a single Ni adatom on Pt(111) under 1.5% of biaxial tension by PBEsol → minimum adatom–Pt distance at the TS of the lowest-barrier hop 2.33 Å, saddle-point height over the outermost atom of the clean surface, lowest-energy hopping path 1.66 Å, Bader charge in the transition state (TS) of the easiest hop 0.35 e, abs(ms) of the adatom from Hirshfeld partitioning, saddle point of the lowest-barrier hop 0.78 μ_B